Calculated properties

Crystal, Case, Theory, Remark, Result
am-InGaZnO4, "O atom (bonded to 2 Ga and 2 Zn; 3.77 Å from the defect) at an O vacancy (charge 0; the missing O was bonded to 1 In, 1 Ga and 1 Zn; nearest metals Ga at 1.8 Å, In at 2.1 Å, Zn at 2.4 Å, Ga at 2.8 Å and Ga at 3.2 Å)", LAK on r²SCAN geometries, such values missed their lab check; a learned potential made the glass; it may ionize in a larger cell, ¹⁷O quadrupole coupling C_Q (eQV_zz/h) -2.81 MHz
"bare Si(100), with buckled dimers (p(2×2)) versus methylated amorphous SiO2 (a model of SiOCH), with 2.8 Si-CH3 and 1.4 OH per nm²", "initial uptake of AsH3 with no inhibitor, precursor at 10 Pa", transition-state theory on rev-vdW-DF2//r²SCAN+rVV10 (no better than guessing on published processes), "this method missed its lab check on sticking probabilities; first steps on ideal surfaces, not a film's selectivity; one patch of a glass that a learned potential made; the limits are for a further step that takes 1 s or no time; the slab may have a lower form; this approach missed its lab check on selectivity", "lower-bound log10 uptake selectivity (rate on bare Si over rate on SiOCH) at 400 °C 17.5; lower-bound log10 uptake selectivity (rate on bare Si over rate on SiOCH) at 500 °C 13.6; lower-bound log10 uptake selectivity (rate on bare Si over rate on SiOCH) at 600 °C 10.6; upper limit of the log10 uptake rate ratio, bare Si vs. SiOCH, at 400 °C 19.2; upper limit of the log10 uptake rate ratio, bare Si vs. SiOCH, at 500 °C 17.1; upper limit of the log10 uptake rate ratio, bare Si vs. SiOCH, at 600 °C 15.4"
wurtzite-structure AlN containing 8.33 at.% zinc and 8.33 at.% zirconium relative to total cations, "relaxed lattice parameters and positions (zero stress), one Al40Zn4Zr4N48 SQS, no configurational averaging", PBEsol, the same calculation in r2SCAN+rVV10 missed its lab check, electromechanical coupling factor kt² 9.5 %
gas-phase reaction WCl5 + SiH(NH2)3 → WHCl4 + SiCl(NH2)3, second reactant: a molecular model of a hydride on nitride; surface modeled: silicon nitride, PW6B95-D3(BJ)//ωB97X-D3(BJ), "not checked against measurements; another of the model's groups binds in the highest saddle, which may lie too low; strong spin-orbit coupling is left out", enthalpy of the doublet transition state relative to the separated reactants at 298 K -3.0 kJ/mol